DFT results

DFT-PBEsol run on Hf3MoSe6 in R-3 finished: density of states within about 0.2 eV of the Fermi energy = 0.514 states/eV per atom, near-E_F spin polarization = -16.84 %, maximum spin magnetic moment on a single atom = 0.410 Bohr magnetons
BLYP run on Sc₄Ag₂MgAl in R3̄m, No. 166, +1.5% strain applied along the [112̄0] axis finished: density of states within about 0.2 eV of the Fermi energy = 1.150 states/eV per atom
DFT (r2SCAN) run on AlNi₅ in Cmmm, No. 65 finished: density of states within about 0.2 eV of the Fermi energy = 0.753 states/eV per atom, near-E_F spin polarization = -51.98 %, maximum spin magnetic moment on a single atom = 0.527 Bohr magnetons
rev-vdW-DF2 run on Ta₆Te₃S in Amm2, No. 38, 2 GPa (remark: doubtful) finished: density of states within about 0.2 eV of the Fermi energy = 0.624 states/eV per atom